[r2SCAN] NbW8 (I4/mmm, No. 139): V/N = 16.2 Å³/atom
[r2SCAN] InGa3Al4P8 (R3m, No. 160): V/N = 21.0 Å³/atom
[PBEsol] Ge2MgS2Te (P-3m1, No. 164): V/N = 20.9 Å³/atom
[PBEsol] K4Na2SbBi (P-6m2, No. 187), uniaxially strained by -1.2% along [1-100]: V/N = 37.3 Å³/atom